DFT results

HSE12s predicts that the (11-20) surface of Cr3N in P6322 (11.5 Å film) (remark: doubtful: it includes the strain energy of another functional's geometry) has a γ_surf of 2.36 J/m^2.
r²SCAN+D4 gives the (11-20) face of CdZn2S2Se in R3m, rhombohedral (film thickness 5.9 Å) a γ_surf of 0.48 J/m^2.
BEEF-vdW predicts that the (11-20) surface of TiCo2P2 in P-3m1 (5.4 Å film) (remark: doubtful: it includes the strain energy of another functional's geometry) has a γ_surf of 1.89 J/m^2.
r²SCAN+SOC gives the (10-11) face of RuIr2Si2 in P-3m1, trigonal (film thickness 11.4 Å) (remark: doubtful: it includes the strain energy of another functional's geometry) a γ_surf of 2.14 J/m^2.